DFT results

Within r²SCAN+D3(BJ), WMoS3Te (No. 156) is found to have a calculated largest E_g near the Fermi energy of 0.557 eV and a calculated HOMO-LUMO energy gap ΔE_HL of 0.557 eV.